r2SCAN+SOC run on SrPb5Se6 in C2/m finished: volume = 29.7 Å³/atom
MACE-MPA-0 (machine-learned potential) run on La2Co2PbSi in P4mm finished: bulk modulus = 59 GPa
DFT (PBEsol) run on TiHfMoC3 in Imm2 (remark: without LO-TO splitting) finished: highest zone-center phonon frequency = 680 cm-1
SevenNet-l3i5 (machine-learned potential) run on LaNaSeTe in R-3m finished: formation energy = -1.54 eV/atom
MACE-MPA-0 (machine-learned potential) run on ordered Ba0.25Sr0.25Ca0.5S2 in P2 finished: transverse speed of sound in a polycrystal = 2.058 km/s, elastic Debye temperature = 232.8 K
PET-OMat-S (machine-learned potential) run on cerium nickel borocarbide in I4/mmm finished: volume = 11.2 Å³/atom
DFT (PBEsol) run on Mg3BN3 in P63/mmc, -1.5% biaxial strain in the (0001) plane (remark: without LO-TO splitting) finished: highest zone-center phonon frequency = 1825 cm-1
Stillinger-Weber (force field) run on CdHg3Zn4Se8 in P3m1 finished: volume = 25.2 Å³/atom